1. InP, Sn_In–H_i, charge 0, atom: Sn with 4 P at 2.61 to 3.11 Å, part of the defect: r2SCAN ground-state Bader charge of Sn 0.69 e